r2SCAN+U gives rhombohedral lead manganese tungstate (Pb2MnWO6) in R3m, #160 a theoretical density of 9.09 g/cm^3 and an energy relative to competing phases of 12 meV/atom.
r2SCAN gives triclinic CeNa3O5Tl in P-1, #2 (no spin) a formation enthalpy of -2.06 eV per atom.
r2SCAN predicts that Na2FeO3 in Cmc21 has a net spin moment of 0.00 μ_B/atom.
r2SCAN gives cubic CaCu3O4 in Pm-3n, #223 a maximum atomic magnetic moment μ_max of 0.51 μ_B, a magnetization of 0.00 T and a lowest energy among non-FM spin configurations, referenced to FM of -46 meV per magnetic atom.
r2SCAN gives cubic NpRu2Si in Fm-3m, #225 a theoretical density of 12.11 g/cm^3, an energy relative to competing phases of 210 meV/atom, a cohesive energy (E_coh) of 5.84 eV per atom and a density of states at the Fermi level of 0.38 per eV per atom.
r2SCAN predicts that tetragonal Ir8TmW in P4/m, #83 has a formation enthalpy of -0.27 eV per atom.
r2SCAN+U+rVV10 predicts that orthorhombic Br2ITi in Cmcm, #63 has a theoretical density of 4.49 g/cm^3 and an energy relative to competing phases of 51 meV/atom.
PET-MAD, by classical dynamics at 300 K predicts that cubic IrLiScY in F-43m, #216 (temperature: 1600) has an αL(300 K) from MD with a universal MLIP of 13.4 ×10⁻⁶ K⁻¹.
PBE predicts that zircon-type ScPO4 in I41/amd has a modulus of elasticity in shear of 76.9 GPa and an E of 196 GPa.
HSEsol gives BaAl2SiTe6 in P1 a formation enthalpy of -0.74 eV per atom.
HSE06 gives rhombohedral MgN2Zr in R-3m, #166 a calculated direct band gap of 3.17 eV.
r2SCAN gives the (11-20) surface plane of trigonal Al2MgPd2 in P-3m1, #164 a work function φ of 4.23 eV.